{"formula": "VMoCrMn", "sg": "F-43m, cubic", "xc": "r²SCAN", "small-sphere absorption in water over the 400–700 nm range [μm²/μm³]": 7.4, "small-sphere absorption in water over the 700–1350 nm range [μm²/μm³]": 3.7}
{"formula": "Sr2Pd4ZnSb3", "sg": "P-4m2, tetragonal", "xc": "r²SCAN", "small-sphere absorption in water over the 400–700 nm range [μm²/μm³]": 31, "small-sphere absorption in water over the 700–1350 nm range [μm²/μm³]": 7.2}
{"formula": "Ca2Ag4Ga5", "sg": "Immm, orthorhombic", "xc": "r²SCAN", "small-sphere absorption in water over the 400–700 nm range [μm²/μm³]": 17, "small-sphere absorption in water over the 700–1350 nm range [μm²/μm³]": 4.2}
{"formula": "Zr2ZnAl2", "sg": "C2/m", "xc": "r²SCAN", "small-sphere absorption in water over the 400–700 nm range [μm²/μm³]": 16, "small-sphere absorption in water over the 700–1350 nm range [μm²/μm³]": 5.9}
{"formula": "Na2MgCrH6", "sg": "P4/mmm, tetragonal", "xc": "r²SCAN", "small-sphere absorption in water over the 400–700 nm range [μm²/μm³]": 5.0, "small-sphere absorption in water over the 700–1350 nm range [μm²/μm³]": 28}
{"formula": "HfZrPtCu", "sg": "Amm2, orthorhombic", "xc": "r²SCAN", "small-sphere absorption in water over the 400–700 nm range [μm²/μm³]": 18, "small-sphere absorption in water over the 700–1350 nm range [μm²/μm³]": 4.7}
{"formula": "CaYNi", "sg": "Cmcm, orthorhombic", "xc": "r²SCAN", "small-sphere absorption in water over the 400–700 nm range [μm²/μm³]": 29, "small-sphere absorption in water over the 700–1350 nm range [μm²/μm³]": 7.2}
{"formula": "CaRh6Se8", "sg": "R-3, rhombohedral", "xc": "r²SCAN", "small-sphere absorption in water over the 400–700 nm range [μm²/μm³]": 17, "small-sphere absorption in water over the 700–1350 nm range [μm²/μm³]": 5.3}